Compound	Space group	Case	Functional	Remark	Result
tetragonal InGa6P7	No. 119	under biaxial strain of +2% in the (110) plane	PBEsol	-	reciprocal of the direction-averaged inverse hole effective mass 0.190 m_0; total energy per atom referenced to zero strain 6.305 meV per atom; average of the two in-plane principal stresses (tension taken as positive) 2.466 GPa
tetragonal YO2	No. 141	-	LDA	doubtful: it includes the strain energy of another functional's geometry	ΔE relative to C2/m 603.7 meV per atom